{"compound": "interstitial H near the Si0.75Ge0.25/Si(001) heterointerface, Si0.75Ge0.25 coherent with the Si substrate", "system": "interface 1, 4.1 Å deep in Si, 2 bonded Si neighbours when charged +1, 1 when charged -1", "method": "HSE06", "remark": "one site in one model; a metastable level; this method missed its lab check; includes rebonding", "vertical level above valence band of Si0.75Ge0.25 (charge -1 to 0) [eV]": 0.06, "relaxation energy after the vertical transition (charge -1 to 0) [eV]": 0.33, "mass-weighted displacement ΔQ between the charge states (0/-1) [amu^½ Å]": 5.2}
{"compound": "Si vacancy near the SiO2/Si0.75Ge0.25(110) interface (Si0.75Ge0.25 strained to Si)", "system": "4.5 Å into Si0.75Ge0.25 from interface no. 2, site having 1 Ge and 3 Si atoms as bonding partners", "method": "HSE06", "remark": "one site in one model; a broken-symmetry spin state; this method missed its lab check; includes rebonding", "vertical level above valence band of Si0.75Ge0.25 (charge 0 to -1) [eV]": 0.69, "relaxation energy after the vertical transition (charge 0 to -1) [eV]": 0.27, "vertical level above valence band of Si0.75Ge0.25 (charge -1 to 0) [eV]": 0.13, "relaxation energy after the vertical transition (charge -1 to 0) [eV]": 0.30, "mass-weighted displacement ΔQ between the charge states (0/-1) [amu^½ Å]": 2.5}